DFT results

## NiCuAl4 (P-3m1, No. 164), Vac_Ni^× defect, 24-atom supercell, elemental reference states
rVV10 results
remark: doubtful: it includes the strain energy of another functional's geometry
formation energy: 1.42 eV

## CaGaI3 (C2/m), neutral Ga vacancy, 30-atom cell, from the pure elements
optB88-vdW results
remark: doubtful: it includes the strain energy of another functional's geometry
formation energy: 1.30 eV

## In2GaAlO6 (P1, No. 1), Vac_O^× defect (site 2 of 6), 30-atom supercell, elemental reference states
r2SCAN results
formation energy: 4.09 eV

## BaLaAgS3 (P21/m, No. 11), Vac_S^× defect (6-fold site), 24-atom supercell, elemental reference states
PBEsol results
formation energy: 3.43 eV

## SnZnSe2 (Pmmn), neutral Sn-on-Zn antisite, 32-atom cell, from the pure elements
LDA results
remark: doubtful: it includes the strain energy of another functional's geometry
formation energy: 0.79 eV

## Ga2Al3As4Sb (Imm2, No. 44), As_Al^× defect (site 1 of 3), 30-atom supercell, elemental reference states
LDA results
remark: doubtful: it includes the strain energy of another functional's geometry
formation energy: 2.19 eV

## LaHf2Ir2 (I4/mmm, No. 139), Hf_La^× defect, 25-atom supercell, elemental reference states
r2SCAN results
formation energy: 1.74 eV

## Zr6C3O2 (C2/m), neutral O vacancy, 33-atom cell, from the pure elements
PBEsol results
formation energy: 5.58 eV

## CaLa2SbN (P4/mmm, No. 123), Vac_La^× defect, 30-atom supercell, elemental reference states
GAM results
remark: doubtful: it includes the strain energy of another functional's geometry
formation energy: 0.32 eV

## MgPb2SnTe4 (P2/m, No. 10), Mg_Pb^× defect (site 2 of 2), 32-atom supercell, elemental reference states
PBEsol results
formation energy: -0.69 eV

## LaThPt4Si4 (C2/m, No. 12), Pt_Si^× defect (site 2 of 2), 30-atom supercell, elemental reference states
PBEsol results
formation energy: 0.29 eV

## Au7GaSn2Sb2 (I4/mmm, No. 139), Ga_Sb^× defect, 24-atom supercell, elemental reference states
PBEsol results
formation energy: -0.04 eV

## YTi3Pd12 (P4/mmm, No. 123), Vac_Ti^× defect (site 2 of 2), 32-atom supercell, elemental reference states
PET-OMat-S (machine-learned potential) results
formation energy: 3.59 eV

## CaPd2P2 (P2/m), neutral B interstitial, 30-atom cell, from the pure elements
HSE06 results
remark: doubtful: it includes the strain energy of another functional's geometry
formation energy: 2.23 eV

## Ti3InN (Cmmm, No. 65), In_Ti^× defect (15-fold site), 30-atom supercell, elemental reference states
BEEF-vdW results
remark: doubtful: it includes the strain energy of another functional's geometry
formation energy: 2.65 eV

## Ga2Al5As7 (Cm, No. 8), Vac_Al^× defect (site 2 of 5), 42-atom supercell, elemental reference states
PBEsol results
formation energy: 3.97 eV

## CsCu4Se3 (P4/mmm, No. 123), Vac_Cu^× defect, 32-atom supercell, elemental reference states
SOGGA results
remark: doubtful: it includes the strain energy of another functional's geometry
formation energy: 0.28 eV

## Ba2Cu4SnGe3 (P-4m2), neutral Ba vacancy, 30-atom cell, from the pure elements
r²SCAN+SOC results
remark: doubtful: it includes the strain energy of another functional's geometry
formation energy: 3.65 eV

## Ca8As5S (I-4), neutral Ca vacancy (site 1 of 2), 28-atom cell, from the pure elements
SOGGA results
remark: doubtful: it includes the strain energy of another functional's geometry
formation energy: 2.93 eV

## NbIr7 (Fm-3m, No. 225), Vac_Ir^× defect (next to 10 Ir and 2 Nb), 32-atom simulation cell, Nb-rich chemical potentials
PBEsol results
remark: doubtful
formation energy: 2.16 eV

## LaYAuZn (P4mm, No. 99), Au_i^× defect, 32-atom supercell, elemental reference states
r²SCAN+SOC results
remark: doubtful: it includes the strain energy of another functional's geometry
formation energy: 0.10 eV

## Ba4Zn3 (R-3m, No. 166), Vac_Ba^× defect (7-fold site), 28-atom simulation cell, Zn-rich chemical potentials
HSE06 results
remark: doubtful: it includes the strain energy of another functional's geometry
formation energy: 1.30 eV

## Zr2O (P-31m), neutral O vacancy (site 2 of 2), 27-atom cell, Zr-rich
r²SCAN+SOC results
formation energy: -0.18 eV

## Ti6Cr2C3N5 (P1, No. 1), Vac_C^× defect (site 1 of 3), 32-atom supercell, elemental reference states
vdW-DF2 results
remark: doubtful: it includes the strain energy of another functional's geometry
formation energy: 0.90 eV

## Mo3Ru (Pm-3n, No. 223), Vac_Mo^× defect, 32-atom simulation cell, Ru-rich chemical potentials
PET-OMat-S (machine-learned potential) results
formation energy: 2.59 eV

## TiNbAlN (P-6m2), neutral N vacancy, 32-atom cell, from the pure elements
r2SCAN results
formation energy: 3.59 eV

## SrRh6As4 (P-6m2, No. 187), As_Rh^× defect (12-fold site), 33-atom supercell, elemental reference states
PBEsol results
formation energy: 2.36 eV

## SrPdRuGe2 (I-4m2, No. 119), Vac_Ge^× defect, 25-atom supercell, elemental reference states
r2SCAN results
formation energy: 2.74 eV

## NiNb2S6 (C2/m), neutral Nb interstitial, 27-atom cell, from the pure elements
PET-MAD-S 1.6 (machine-learned potential) results
remark: doubtful: it includes the strain energy of another functional's geometry
formation energy: -0.92 eV

## Ba2Pt4Ga3Sb (C222, No. 21), Sb_Pt^× defect (site 1 of 3), 30-atom supercell, elemental reference states
AM05 results
remark: doubtful: it includes the strain energy of another functional's geometry
formation energy: 0.53 eV

## Ti5Ta2Pd (Fmm2), neutral O interstitial, 32-atom cell, from the pure elements
mBEEF results
remark: doubtful: it includes the strain energy of another functional's geometry
formation energy: -5.27 eV

## ordered Sr0.25Ca0.75Ag (Pmm2, No. 25), Sr_Ca^× defect (site 3 of 3), 32-atom supercell, elemental reference states
r²SCAN+SOC results
remark: doubtful: it includes the strain energy of another functional's geometry
formation energy: 0.07 eV